First-principles data

HSE06 run on Ir4 Ni1 W5 in P4/mmm, (110) face, film thickness 7.7 Å (remark: doubtful: it includes the strain energy of another functional's geometry) finished: surface formation energy = 3.63 J m-2